r²SCAN predicts that MgAu(SeO3)2 [C2/m] has a V_zz at the Au nucleus of 22.5 ×10²¹ V/m² and a gold electric field gradient (EFG) asymmetry parameter of 0.25.